formula, system, method, remark, result
interstitial O near the interface of amorphous HfO2 on amorphous In3GaZn2O8, "5.9 Å into the amorphous HfO2 from interface 1, bonded to 2 Hf + 1 O at charge +2, bonded to 3 Hf at charge -2", DFT-HSE06, one site in one model; the glass itself may hold the carrier; includes a wider rearrangement of the stack; the defect moves or rebonds away from this site; not converged with the cell's size; this method missed its lab check; includes rebonding, mass-weighted displacement ΔQ between charge states 0 and -2 19.1 amu^½ Å
a Si dangling bond (backed by two Ge and one Si) with added SH near the interface of HfO2/SiO2 on Si0.75Ge0.25(001) strained to Si, "0.6 Å into the Si0.75Ge0.25 from interface 4, the lower (001) face of Si0.75Ge0.25 against SiO2", DFT-HSE06, "one site in one model; the site was built around H, so may be tight; a lower structure may be missing; not checked against measurements", Eb (positive if bound) relative to an isolated SH radical at fixed charge 0 2.14 eV; binding energy (positive if bound) relative to a free SH radical (Fermi level at the VBM of Si0.75Ge0.25) 2.14 eV; binding energy (positive if bound) relative to a free SH radical (Fermi level at mid-gap of Si0.75Ge0.25) 2.14 eV; binding energy (positive if bound) relative to a free SH radical (Fermi level at the CBM of Si0.75Ge0.25) 1.72 eV